{"compound": "magnesium oxide", "system": "substitutional S on the O site", "method": "DFT-r2SCAN", "shortest S–Mg separation, defect charge +1 [Å]": 2.31, "displacement of S from the lattice site in charge state +1 [Å]": 0.00}